Compound & Theory & Result \\
\hline
Al for Si in plane 2 (site 1, with 4 Si as neighbours) at a contact of amorphous Ti0.50Si0.50 on Si, wide sample 3 & PET-MAD (a learned potential, unrelaxed) & dopant segregation energy referenced to the bulk -0.662 eV \\
S dopant occupying the Ge position surrounded by 7 Ti and 2 Si within amorphous Ti0.62(Si,Ge)0.38 in contact with Si0.5Ge0.5 (site 6 of sample 4) & HSE06+SOC & dopant segregation energy referenced to the bulk -2.95 eV; change in electron barrier height (ΔΦB,n) -0.0282 eV \\
Σ = 5 (210) grain boundary in pure copper & LDA (CP2K, unrelaxed, minimal basis) & area-specific resistance (ASR) 0.1474 fΩ m² \\
atomic oxygen on a +3% strained Hf(0001) surface & the mean of r²SCAN and BEEF-vdW & adsorption energy ΔE_O at θ = 1/4 ML -6.32 eV; adsorption energy E_ads of the O added between 1/4 and 1/2 ML -6.15 eV; perpendicular O vibrational frequency at 1/4 ML 429 cm-1; energy to exchange the top two layers with adsorbed oxygen 0.00 eV atom⁻¹ \\
atomic oxygen on a +6% strained Ru(0001) surface & HSE06 (our DFT code) & adsorption energy ΔE_O at θ = 1/4 ML -3.08 eV; adsorption energy E_ads of the O added between 1/4 and 1/2 ML -2.19 eV; differential O adsorption energy from 1/2 to 1 ML -2.01 eV; change in surface work function upon adsorption of 1/4 ML 0.37 eV \\
Ga substituting for Si in plane 5 (site 1, 4 Si neighbors) at the a-Ti0.50Si0.50/Si interface, sample 7 & r2SCAN meta-GGA & change in volume relative to the undoped structure 0.769 Å³; energy change remaining after removal of the dopant 0.00034 eV; magnitude of the volume change remaining once the dopant is removed 0.070 Å³ \\
Sb at film void site 1 (neighbors Ti ×3, Ge ×5) in a-Ti0.50Ge0.50/Ge contact stack sample #1 & HSE06+SOC & dopant segregation energy referenced to the bulk -1.06 eV; change in electron barrier height (ΔΦB,n) -0.0321 eV \\
arsenic diffusion along the Si²⁺–O–Si⁴⁺ bridge (across site 5, ∠Si–O–Si = 130°) in Si(111)/SiO2 interface model A strained by +0.4% & PET-MAD (a learned potential) & energy of formation relative to the atom in the silicon crystal 3.45 eV; final-state energy relative to the initial state of the hop 0.0266 eV \\
(10-13) grain boundary in Ru with interstitial C at site 1 and substitutional C at the tight site & PET-MAD (a learned potential) & segregation energy normalized by the number of defects 0.0544 eV; EGB 0.701 J/m²; volume expansion per unit boundary area 0.811 Å \\
Si hopping along O-Si⁴⁺-O at a Si(001)/SiO2 interface, model B (around 1: Si-O-Si 123° and 150°) at -3.0% strain & PET-MAD (a learned potential) & final-state energy relative to the initial state of the hop -0.924 eV; migration barrier height ΔEm 0.501 eV \\
O adsorbed on monolayer Re on Os/Pt(111) & PET-MAD (a learned potential) & adsorption energy ΔE_O at θ = 1/4 ML -4.55 eV; adsorption energy E_ads of the O added between 1/4 and 1/2 ML -4.54 eV; differential O adsorption energy from 1/2 to 1 ML -3.91 eV; perpendicular O vibrational frequency at 1/4 ML 514 cm-1 \\
Σ5(310) grain boundary in cobalt with carbon segregated to interstitial site 1 & PET-OMATPES (a learned potential) & segregation energy normalized by the number of defects -0.793 eV; EGB 0.796 J/m²; volume expansion per unit boundary area 0.276 Å \\
K migration along the NH–Si⁴⁺–O path (NH replacing O) in amorphous SiO2 (model A, around site 116, Si–O–Si angles of 154° and 141°) & PET-MAD (a learned potential) & energy of formation relative to the atom in the silicon crystal -7.77 eV; migration barrier height ΔEm 1.95 eV \\
atomic oxygen on a +5% strained Ca(111) surface & PET-MAD (a learned potential) & adsorption energy ΔE_O at θ = 1/4 ML -6.92 eV; adsorption energy E_ads of the O added between 1/4 and 1/2 ML -6.54 eV; differential O adsorption energy from 1/2 to 1 ML -6.19 eV; perpendicular O vibrational frequency at 1/4 ML 255 cm-1 \\
oxidative addition of the H3Si–SiH3 bond to SiHCl & OrbMol (a learned potential, on PBE0 structures) & ΔE‡_ins 23.44 kJ mol⁻¹; energy of reaction -176.30 kJ mol⁻¹; singlet–triplet splitting of the attacking species 157.89 kJ mol⁻¹ \\
P substituting for Si in plane 5 (site 1, 4 Si neighbors) at the a-Co0.50Si0.50/Si interface, sample 1 & a tunnelling model on HSE06+SOC & log₁₀ of contact resistivity ρc in Ω-cm² -9.38 \\